cubic ErCu3Ni4O12 (#204) by r2SCAN meta-GGA (remark: 4f moments left out) -> highest magnetic moment on any atom 0.89 Bohr magnetons, μ_0M_s 0.26 T, Fermi-level spin polarization magnitude 100 %, energy advantage of parallel spin alignment over the best alternative arrangement 18 meV per magnetic atom
Zr4SiC2 (Cmcm), (130) surface by r2SCAN meta-GGA -> WF 3.8 eV
orthorhombic TiFeSi (#62) by r2SCAN meta-GGA -> modulus of rigidity (G) 98 GPa, E 245 GPa
monoclinic CsZr2Cl9 (#13) by r2SCAN+rVV10 -> total magnetic moment per atom 0.0 Bohr magnetons per atom
Sr2(O2)F2 (C2/m) by HSE06 with spin-orbit coupling where it matters, over all directions -> m_e* 0.99 mₑ
triclinic AsTeS2 (#1) by DD-RSH-CAM with spin-orbit coupling -> calculated DD-RSH-CAM E_g(min. direct) − E_g(fundamental) 0.33 eV
orthorhombic Ag2TeS (#36), neutral S vacancy defect (Vac_S) by r2SCAN meta-GGA -> net magnetic moment of the vacancy supercell relative to the pristine supercell 0.00 Bohr magnetons
monoclinic Nb16V15TeO80 (#8) by DFT (PBEsol) -> cell volume per atom 16 A^3/atom
monoclinic In3AlN4 (#8) by an optimally tuned hybrid with spin-orbit coupling -> calculated energy band gap 1.4 eV
orthorhombic HfZr2N (#36), (010) facet by r2SCAN+rVV10 -> WF 3.5 eV
rhombohedral PdAl by r2SCAN+rVV10 -> enthalpy of formation -0.9 eV/atom; vs experiment: PdAl (phase not stated): formation enthalpy -0.95 eV/atom
orthorhombic MnFeSiO4 (#62) by r2SCAN+U, with HSE06's ε∞ -> total (electronic + ionic) dielectric constant 9